Computed values

VNiSi3 (space group Cmmm) | r2SCAN | density ρ: 4.543 g/cm³ | ⟨d_NN⟩: 2.274 Å | unit-cell edge length a: 3.802 Å | unit cell dimension b: 20.20 Å | unit-cell edge length c: 3.691 Å | mean distance between the vanadium site and the 14 closest atoms: 2.914 Å
Ni5FeCo4 (space group P4/mmm) | PBEsol | density ρ: 9.105 g/cm³ | ⟨d_NN⟩: 2.411 Å | unit-cell edge length a: 2.922 Å | unit-cell edge length c: 12.50 Å | mean radius of the first coordination shell around the nickel site: 2.500 Å
intermetallic SrMgCu4Sn2 (space group R-3m) | r2SCAN | density ρ: 6.566 g/cm³ | ⟨d_NN⟩: 2.667 Å | unit-cell edge length a: 4.417 Å | unit-cell edge length c: 27.10 Å | mean radius of the first coordination shell around the copper site: 2.825 Å
ZnFe2O4 (zinc ferrite) (space group I41/amd) | PBEsol (remark: doubtful) | density ρ: 5.484 g/cm³ | ⟨d_NN⟩: 1.971 Å | unit-cell edge length a: 5.846 Å | unit-cell edge length c: 8.545 Å | mean distance between the iron site and the 6 closest atoms: 2.004 Å; vs measured: ZnFe2O4 (spinel, Fd-3m): density = 5.33 g/cm³ (specific gravity)
lead erbium niobium oxide Pb2ErNbO6 (space group Fm-3m) | PBEsol | density ρ: 8.947 g/cm³ | ⟨d_NN⟩: 2.186 Å | unit-cell edge length a: 8.301 Å | mean distance between the lead site and the 12 closest atoms: 2.937 Å
intermetallic Fe3Co2Pd (space group P-3m1) | r2SCAN | density ρ: 8.794 g/cm³ | ⟨d_NN⟩: 2.453 Å | unit-cell edge length a: 4.102 Å | unit-cell edge length c: 5.076 Å | mean distance between the palladium site and the 8 closest atoms: 2.559 Å
B1 chromium monocarbide, (001) plane strained biaxially by -2% | PBEsol | density ρ: 6.674 g/cm³ | ⟨d_NN⟩: 1.976 Å | minimum first-shell distance around C: 1.976 Å | distance from C to its farthest first-shell neighbor: 2.039 Å | (001) out-of-plane strain: 1.143 %
BeZnSi2As4 (space group P1) | HSE06 | density ρ: 4.427 g/cm³ | ⟨d_NN⟩: 2.313 Å | unit-cell edge length a: 6.640 Å | unit cell dimension b: 6.643 Å | unit-cell edge length c: 12.22 Å
Rb2MgGeS4 (space group I-42m) | PBEsol | density ρ: 3.271 g/cm³ | ⟨d_NN⟩: 2.521 Å | unit-cell edge length a: 7.891 Å | unit-cell edge length c: 6.457 Å | mean distance between the rubidium site and the 10 closest atoms: 3.364 Å
intermetallic Mg4La2NdPd4 (space group Immm) | PBEsol | density ρ: 6.486 g/cm³ | ⟨d_NN⟩: 2.806 Å | unit-cell edge length a: 4.112 Å | unit cell dimension b: 8.033 Å | unit-cell edge length c: 14.65 Å | mean distance between the palladium site and the 9 closest atoms: 2.957 Å
lead calcium sulfide PbCa3S4 (space group Cmmm) | HSE06 | density ρ: 3.914 g/cm³ | ⟨d_NN⟩: 2.863 Å | unit-cell edge length a: 8.193 Å | unit cell dimension b: 11.57 Å | unit-cell edge length c: 4.080 Å | mean distance between the lead site and the 6 closest atoms: 2.948 Å
zinc cobalt telluride ZnCoTe2 (space group P-4m2) | rVV10 | density ρ: 6.033 g/cm³ | ⟨d_NN⟩: 2.674 Å | unit-cell edge length a: 4.141 Å | unit-cell edge length c: 6.091 Å | mean distance between the tellurium site and the 4 closest atoms: 2.674 Å